Computed values

Crystal & Symmetry & Case & Method & Remark & Result \\
\hline
Rb$_3$Sc$_3$TeSe$_5$ & Cm, #8 & - & vdW-DF3-opt1 & doubtful: it includes the strain energy of another functional's geometry & energy of mixing from RbScTe2 and RbScSe2 in the R-3m structure 10.30 meV/atom \\
RbCuZnSe$_2$ & Cmme, #67 & - & DFT (PBEsol) & - & electron effective mass 0.25 m_e \\
Sb$_4$Se$_3$ & R-3m, #166 & at 1 GPa & rVV10 & - & calculated band gap 0.00 eV \\
CuZnCl$_3$ & Cmc2$_1$, #36 & - & RS-DDH & - & calculated smallest direct gap 4.104 eV \\
Sn$_7$Ge & I-42m, #121 & - & PET-OMat-S (machine-learned potential) & - & highest zone-centre vibration of the computed cell 144.6 cm⁻¹; energy of mixing from Sn and Ge in the I41/amd structure 2.317 meV/atom \\
C$_2$ClNO & P-1, #2 & at 6 GPa & rVV10 & - & volume 13.1 Å³/atom \\
hexagonal Pd2Ge & P-62m & +3.6% shear strain between [0001] and [11-20] & SevenNet-l3i5 (machine-learned potential) & - & energy relative to the unstrained cell 2.900 meV/atom; shear stress 1.664 GPa \\
BeZn$_3$Te$_3$S & Cm, #8 & - & hybrid DFT (HSE06) & - & calculated band gap 2.49 eV \\